Simulation summary

According to DFT-PBEsol, the band of the Si-O stretch of OH bonded to Si (mixed with the Si-O stretch of O bonded to Ru and Si; the higher in wavenumber of 2 such; one mode per cell) at the reacting site before the step O-H* + O-Ru(EtCp)* → (O)2Ru* + EtCpH (earlier: Ru(EtCp)(dmpd) binds at O-H and loses dmpd as Hdmpd; dmpd = 2,4-dimethylpentadienyl) on a-SiO$_{2}$ with 4.1 surface OH sites per nm² (1.5 nm² cell) (remark: not checked against measurements; one small patch, and a learned potential made the glass; rough, from few k-points) has an infrared intensity per cell, sum of the two in-plane polarizations of 40 km/mol.